First-principles data

rev-vdW-DF2 gives the reaction CO* → C* + O* on Ni/Si-terminated NiSi(010) (axes b < a < c) (remark: not checked against measurements) a reaction energy (each species adsorbed separately) of -0.96 eV. DD-PBE0 on HSE06 geometries predicts that an O interstitial (O_i) in baddeleyite-type hafnium oxide (charge state -1, total spin 1/2, approximate point group C1) (remark: this charge is never the stable one) has a net spin on all the Hf atoms of -0.04 electrons and a net spin on all the O atoms of 1.04 electrons. harmonic transition-state theory on RPBE//rev-vdW-DF2 gives loss of one H atom from adsorbed SiH3F to the surface, forming SiH2F* and H*, on Si-terminated Mo3Si(110) (remark: no saddle was found on the path) a log10 of the forward rate constant in s⁻¹ (200 °C) of 9.4, a log10 of the forward rate constant in s⁻¹ (300 °C) of 10.1, a log10 of the forward rate constant in s⁻¹ (400 °C) of 10.6 and a log10 of the reaction probability per collision from the gas (300 °C) of 0.0. ωB97M-V//PBE0-D3(BJ) gives the gas-phase reaction InCl2(O2CH) → InHCl2 + CO2 (remark: not checked against measurements) a reaction enthalpy at 298 K of 69.5 kJ/mol, a Gibbs energy of reaction at 298 K and 1 bar of 24 kJ/mol, a Gibbs energy of reaction at 500 K and 1 bar of -9 kJ/mol and a Gibbs energy of reaction at 700 K and 1 bar of -41 kJ/mol. harmonic transition-state theory on rev-vdW-DF2 predicts that H2* dissociation to 2 H* on CH/Ir(111) at a coverage of 7.8 CH/nm² (periodic surface cell of 1.03 square nanometres) (remark: this method missed its lab check on clean surfaces' barriers; a stray imaginary mode, so a lower structure may lie near; the saddle is mainly another motion than the bond's breaking) has a log10 of the forward rate constant in s⁻¹ (200 °C) of 8.8, a log10 of the forward rate constant in s⁻¹ (300 °C) of 9.3, a log10 of the forward rate constant in s⁻¹ (400 °C) of 9.7, a log10 of the backward rate constant in s⁻¹ (300 °C, per site at unit coverages) of 7.2 and a log10 of the reaction probability per collision from the gas (300 °C, if the layer doesn't block it) of -2.2. DFT-r2SCAN gives a freestanding 1.89-nm-thick (111)-oriented thin film of scandium trialuminide (Al3Sc) in #221 (8 atomic planes, ordered array of 3.5 N adatoms per nm² on the upper surface, at 300 K, current flow in the [10-1] direction) (remark: not checked against measurements) a ballistic conductance per width (Fermi level shifted by -0.2 eV) of 9.86 G₀/nm, a ballistic conductance per width (Fermi level shifted by -0.1 eV) of 8.93 G₀/nm, a ballistic conductance per width (Fermi level shifted by +0.1 eV) of 7.55 G₀/nm and a ballistic conductance per width (Fermi level shifted by +0.2 eV) of 7.78 G₀/nm. ωB97X-D3(BJ) predicts that gaseous SnF3Br⁺ (doublet, cation of: bromotrifluorotin) has a zero-point energy of 0.183 eV, a lowest harmonic wavenumber of 57 cm-1 and a highest harmonic wavenumber of 739 cm-1. DFT-r2SCAN gives Be on Rh's site at the coherent twin boundary on (111) in Rh in Fm-3m a Bader charge of Be (on the site nearest the fault plane) of 1.49 e, a distance from Be to its nearest atom (on the site nearest the fault plane) of 2.649 Å, a Bader charge of Be (far from the fault) of 1.50 e, a distance from Be to its nearest atom (far from the fault) of 2.643 Å and a relaxation volume (far from the fault) of -3.7 Å³. optB88-vdW//rev-vdW-DF2 predicts that CH2OH* → CH2* + OH* on TaN(10-11) (ε phase, N-term.) (remark: the same calculation in rev-vdW-DF2 missed its lab check) has an activation barrier from the adsorbed reactant of 0.37 eV. r2SCAN+rVV10 gives Au_6 cluster on the clean TaC(100) surface (most stable structure located, not reacted with the substrate) (remark: this method missed its lab check; a larger cell may hold a lower, longer shape) a binding energy per atom against isolated adatoms (positive if bound) of 0.37 eV, an energy to detach one atom as an isolated adatom of 0.66 eV, an energy per atom relative to the bulk metal of 0.53 eV, a binding energy per atom against free atoms (positive if bound) of 3.28 eV, an energy to split into adsorbed clusters of 4 and 2 atoms of 0.83 eV and an energy to split into adsorbed clusters of 3 and 3 atoms of 1.13 eV. optB88-vdW//rev-vdW-DF2 predicts that the reaction CH3CHCH* → CH2CHCH* + H* on Si-terminated TaSi2(10-12) (remark: not checked against measurements) has a reaction energy (each species adsorbed separately) of 0.12 eV. r2SCAN+rVV10 gives cation–anion codoped Pca2₁ HfO2 (Nb on 6.25% of cation sites, N on 3.12% of anion sites) (fully relaxed (zero stress), one Hf30Nb2O62N2 SQS realization, single ferroelectric domain, Voigt axes 1 ∥ long lattice vector and 3 ∥ P counted from fluorite) (remark: not checked against measurements) an elastic constant C44 of 98 GPa, an elastic constant C55 of 97 GPa and an elastic constant C66 of 138 GPa.